a free-standing (-111) film of 6 cation layers cut from monoclinic (P21/c) HfO2, bare, doped with 2 Gd for Hf and 1 O vacancy per 44 Å² cell, dopants in the second cation layer
functional: PBEsol on r²SCAN+rVV10 geometries
remark: not checked against measurements
dopant solution energy (bixbyite Gd<sub>2</sub>O<sub>3</sub> consumed, monoclinic HfO<sub>2</sub> formed): 0.423 eV per Gd
E<sub>vac</sub> offset change vs. undoped film (dopant-side face − far face): -0.04 eV

free-standing (101) slab of tetragonal (P42/nmc) ZrO<sub>2</sub> with 6 cation layers, indexed with a = 3.6 Å, b = 3.6 Å, c = 5.2 Å, no adsorbates, Gd-doped in the second cation layer, 2 Gd on Zr sites and 1 O vacancy per 45 Å² cell
functional: r²SCAN on r²SCAN+rVV10 geometries
remark: not checked against measurements
dopant solution energy (bixbyite Gd<sub>2</sub>O<sub>3</sub> consumed, monoclinic ZrO<sub>2</sub> formed): -0.604 eV per Gd
E<sub>vac</sub> offset change vs. undoped film (dopant-side face − far face): -1.07 eV